Q: What does DFT-PBEsol give for KFeSSe (Cc) (remark: not the ground state)?
A: The energy of formation is -0.75 eV per atom.

Q: What does GW (G0W0@PBE) give for Mo1 S1 Te3 Ti1 (P3m1) (remark: doubtful: the step to a band edge, which was taken from another method's bands, may not hold here)?
A: The calculated smallest direct gap is 0.815 eV.